DFT results

Crystal; Space group; System; Functional; Energy of cleavage [J/m²]
4H-tin disulfide; No. 186; two-dimensional (2D) nanosheet, 3-layer stack; CHGNet 0.3.0+D3(BJ) (machine-learned potential); 0.4
3R-molybdenum disulfide; No. 160; two-dimensional (2D) nanosheet, 1 layer thick; PET-OMat-S+D3(BJ) (machine-learned potential); 0.5
1T-tin diselenide; -; two-dimensional (2D) nanosheet, 1 layer thick; MACE-MPA-0+D3(BJ) (machine-learned potential); 0.4
W2Mo2S7Se; No. 6; two-dimensional (2D) nanosheet, 2-layer stack; PET-OMAD-S+D3(BJ) (machine-learned potential); 0.9
Sn3SSe5; No. 8; two-dimensional (2D) nanosheet, 1 layer thick; MACE-MPA-0+D3(BJ) (machine-learned potential); 0.4
LaScTe3; No. 156; two-dimensional (2D) nanosheet, 1 layer thick; PBE+D3(BJ); 0.3
Ti2N2ClBr; No. 25; two-dimensional (2D) nanosheet, 3-layer stack; PBE+D3(BJ); 0.3
brucite MgH2O2; P-3m1; sheet, 3 layers; DFT-LDA; 0.7
PbSn3O4; Pmm2; sheet, 2 layers; PBE+D3(BJ); 0.6
CdI2-type platinum diselenide; -; two-dimensional (2D) nanosheet, 2-layer stack; PBE+D3(BJ); 0.7
indium monotelluride; No. 160; two-dimensional (2D) nanosheet, 1 layer thick; PBE+D3(BJ); 0.3
Sn4S7Se; No. 8; two-dimensional (2D) nanosheet, 2-layer stack; MACE-MPA-0+D3(BJ) (machine-learned potential); 0.3
HfSSe; P2/m; sheet, 3 layers; PBE+D3(BJ); 0.4
α-MoO3; Pnma; sheet, 2 layers; rev-vdW-DF2; 0.3
WMoSSe3; No. 8; two-dimensional (2D) nanosheet, 2-layer stack; PBE+D3(BJ); 0.6
Ga6TeSe3S2; No. 8; two-dimensional (2D) nanosheet, 1 layer thick; PBE+D3(BJ); 0.3
TaSe2; P63/mmc; sheet, 1 layer; DFT-LDA; 0.2
AgBP2S6; No. 5; two-dimensional (2D) nanosheet, 2-layer stack; r2SCAN+rVV10; 0.2
CdTeMoO6; No. 113; two-dimensional (2D) nanosheet, 2-layer stack; rev-vdW-DF2; 0.5
InGa3Se4; Cm; sheet, 2 layers; PBE+D3(BJ); 0.3
Bi2SSeTe; No. 160; two-dimensional (2D) nanosheet, 1 layer thick; DFT-LDA; 0.3
α-MgCl2; R-3m; sheet, 1 layer; PBE+D3(BJ); 0.2
ZrAsBr; P3m1; sheet, 2 layers; optB88-vdW; 0.4
Ga4Te2SeS; No. 6; two-dimensional (2D) nanosheet, 2-layer stack; PET-OMAD-S+D3(BJ) (machine-learned potential); 0.5